At the PBE0-D3(BJ)//ωB97X-D3(BJ) level, the gas-phase dissociative electron attachment e⁻ + Si3H8 → SiH(SiH3)2 + H⁻ (remark: not checked against measurements) shows a thermochemical onset at 0 K of 2.90 eV. According to B2GP-PLYP-D3(BJ)//ωB97X-D3(BJ), the gas-phase dissociative electron attachment e⁻ + SiCl2(OiPr) → SiCl2 + OiPr⁻ (remark: not checked against measurements) has a thermochemical onset at 0 K of 1.44 eV. According to CCSD(T)//ωB97X-D3(BJ), the gas-phase dissociative electron attachment e⁻ + InH3(SMe2) → InH2(SMe2) + H⁻ (remark: not checked against measurements) has a thermochemical onset at 0 K of 2.41 eV. At the PBE0-D3(BJ)//ωB97X-D3(BJ) level, the gas-phase dissociative ionization e⁻ + TiCl4(NMe3) → TiCl3(NMe3)⁺ + Cl + 2 e⁻ (remark: not checked against measurements) shows a thermochemical onset at 0 K of 9.97 eV. According to B2GP-PLYP-D3(BJ)//ωB97X-D3(BJ), the gas-phase dissociative ionization e⁻ + AsCl2Br → AsCl2⁺ + Br + 2 e⁻ (remark: not checked against measurements) has a thermochemical onset at 0 K of 11.16 eV. At the PBE0-D3(BJ)//ωB97X-D3(BJ) level, the gas-phase dissociative electron attachment e⁻ + MoF5(NHtBu) → MoF5⁻ + NHtBu (remark: not checked against measurements) shows a thermochemical onset at 0 K of -1.07 eV. At the r2SCAN-D4//ωB97X-D3(BJ) level, the electron-induced loss of a singly charged oxygen cation from gas-phase WO(OH) leaving neutral W(OH) and 2 free electrons (remark: not checked against measurements; a ground state's spin is unsure) shows a thermochemical onset at 0 K of 21.84 eV. According to ωB97M-V//ωB97X-D3(BJ), the gas-phase dissociative electron attachment e⁻ + Hf(OiPr)3 → Hf(OiPr)2 + OiPr⁻ (remark: not checked against measurements) has a thermochemical onset at 0 K of 3.11 eV. At the ωB97M-V//ωB97X-D3(BJ) level, the gas-phase dissociative electron attachment e⁻ + GeOCl → GeCl + O⁻ (remark: not checked against measurements) shows a thermochemical onset at 0 K of 2.47 eV. According to r2SCAN-D4//ωB97X-D3(BJ), the gas-phase dissociative electron attachment e⁻ + SiMe(OEt)3 → SiMe(OEt)2 + OEt⁻ (remark: not checked against measurements) has a thermochemical onset at 0 K of 3.37 eV. At the CCSD(T)//ωB97X-D3(BJ) level, the gas-phase dissociative electron attachment e⁻ + InF3(CO) → InF2(CO)⁻ (as loosely held pieces) + F (remark: not checked against measurements) shows a thermochemical onset at 0 K of 1.53 eV. At the ωB97M-V//ωB97X-D3(BJ) level, the gas-phase dissociative electron attachment e⁻ + Ir(C5Me5)(cod) → Ir(cod)⁻ + C5Me5 (cod: 1,5-cyclooctadiene) (remark: not checked against measurements) shows a thermochemical onset at 0 K of 4.81 eV.